Simulation summary

| Formula | Space group | Method | Result | experimental value |
|---|---|---|---|---|
| lutetium(III) oxide (Lu2O3) | R-3c | MACE-MPA-0+D3(BJ) (machine-learned potential) | elastic tensor component C44 84.90 GPa; ν (Hill average) 0.287; isotropic aggregate V_P 5.255 km/s; transverse acoustic velocity v_T in polycrystalline form 2.872 km/s; θ_D from elastic constants 402.1 K | Lu2O3 (Mn2O3 type, Ia-3): Poisson's ratio 0.287 (polycrystal, 293 K, 96% dense, resonance), longitudinal speed of sound 5.073 km/s (polycrystal, 293 K, 96% dense, resonance), transverse speed of sound 2.772 km/s (polycrystal, 293 K, 96% dense, resonance), Debye temperature 376.1 K (polycrystal, 293 K, from elastic constants, 96% dense) |
| InGaAlN3 | P3m1 | PET-OMAD-S (machine-learned potential) | elastic tensor component C44 64.33 GPa; ν (Hill average) 0.293; hardness (Vickers, empirical estimate) 11.82 GPa | - |
| Zn3SSeTe | P3m1 | Stillinger-Weber (force field) | elastic tensor component C44 29.71 GPa; ν (Hill average) 0.324; isotropic aggregate V_P 5.274 km/s; transverse acoustic velocity v_T in polycrystalline form 2.693 km/s; θ_D from elastic constants 311.9 K | - |
| AlInO3 | R3c | MACE-MPA-0+D3(BJ) (machine-learned potential) | elastic tensor component C44 91.21 GPa; ω_max(Γ) of the simulation cell 673.0 cm-1; ν (Hill average) 0.267; isotropic aggregate V_P 7.022 km/s; transverse acoustic velocity v_T in polycrystalline form 3.959 km/s; θ_D from elastic constants 602.2 K | - |
| InGaSe2 | P63mc | SevenNet-l3i5+D3(BJ) (machine-learned potential) | elastic tensor component C44 6.88 GPa | - |
| HgZnTe2 | P-4m2 | PET-OMat-S (machine-learned potential) | elastic tensor component C44 24.51 GPa; ν (Hill average) 0.300; isotropic aggregate V_P 3.023 km/s; transverse acoustic velocity v_T in polycrystalline form 1.616 km/s; θ_D from elastic constants 167.4 K | - |
| Si2SnC | P31m | GGA-PBEsol | elastic tensor component C44 58.33 GPa; ω_max(Γ) of the simulation cell 833.6 cm-1; ν (Hill average) 0.241; isotropic aggregate V_P 6.707 km/s; transverse acoustic velocity v_T in polycrystalline form 3.917 km/s; θ_D from elastic constants 501.1 K | - |
| La2BiAlO6 | R-3 | MACE-MPA-0 (machine-learned potential) | elastic tensor component C44 27.94 GPa; ν (Hill average) 0.370; isotropic aggregate V_P 4.958 km/s; transverse acoustic velocity v_T in polycrystalline form 2.252 km/s; θ_D from elastic constants 313.4 K | - |